Cu₂O(100) with a bridging OH density of 5.6 nm⁻², as a model of the native oxide on Cu, reaction OH* + H2 → H* + H2O, lateral cell area: 1.43 nm²
functional: r2SCAN+rVV10
remark: not checked against measurements; the gaseous product is hardly bound there
reaction energy before product desorption, relative to the separated reactants: 0.52 eV

bare copper(111), reaction [C2H3O2]* + HfI4 → I* + [C2H3O2]HfI3* at a full inhibitor layer of acetic acid (bound by AcOH → C2H3O2* + ½ H2; 6.7 per nm²), less one molecule per cell,, lateral cell area: 1.48 nm²
functional: optB88-vdW//r2SCAN+rVV10
remark: not checked against measurements
reaction energy before product desorption, relative to the separated reactants: -2.61 eV